Computed values

Task: estimate the HSE06 ΔSCF on r2SCAN geometries result for a nearest-neighbor $\mathrm{F_{O}}$–$\mathrm{H_{i}}$ pair in alpha-Al$_2$O$_3$ (space group No. 167) (charge -2, atom: Al with 1 H at 1.54 Å, 1 F at 1.83 Å and 3 O at 1.86 to 2.31 Å, 1.3 Å from the defect) (remark: such values missed their lab check, which had only other elements).
Answer: Al 2p core-level binding energy shift from the defect-free crystal -2.06 eV

Q: What does HSE06 ΔSCF on r2SCAN geometries give for $\mathrm{Al_{N}}$ in wurtzite AlN (space group No. 186) (charge +2, atom: Al with 4 N at 1.84 to 2.06 Å and 1 Al at 2.61 Å, 4.0 Å from the defect) (remark: such values missed their lab check, which had only other elements)?
A: The Al 2p core-level binding energy shift from the defect-free crystal is 1.52 eV.

Q: What does HSE06 ΔSCF give for an Al atom (bonded to 3 O at 1.79 to 1.88 Å and 1 Al at 2.60 Å; 1.5 Å from the defect's centre; 4.3 Å into the amorphous Al2O3 from the interface) at an O vacancy (charge -2; 4.4 Å into the amorphous Al2O3 from the interface) in a stack of amorphous Al2O3 on amorphous SiO2 (remark: atoms' shifts narrowly missed their lab check; one small model of the interface; includes a wider rearrangement of the stack; the frozen core made Al's shifts 12% off in test molecules)?
A: The Al 2p core-level shift with respect to the mean binding energy in the interior of a-Al$_2$O$_3$ without the defect is -2.04 eV.

Q: What does PBEsol ΔSCF on HSE06 geometries give for an Al atom (bonded to 3 O at 1.71 to 2.20 Å and 1 N at 1.90 Å; 2.5 Å from the defect's centre; 1.0 Å into the amorphous Al2O3 from the interface at the N face (000-1) of Al0.25Ga0.75N) at an O vacancy (charge +2; 1.1 Å into the amorphous Al2O3 from the interface at the N face (000-1) of Al0.25Ga0.75N) in a stack of Al$_2$O$_3$ film on the Al$_{0.25}$Ga$_{0.75}$N(0001) substrate (remark: atoms' shifts narrowly missed their lab check; one small model of the interface; the glass has partly ordered; includes a wider rearrangement of the stack; the frozen core made Al's shifts 12% off in test molecules; not converged with the cell's size)?
A: The Al 2p binding energy shift with respect to the same atom without the defect is 1.39 eV and the initial-state contribution to the Al 2p core-level shift relative to the same atom without the defect is 1.59 eV.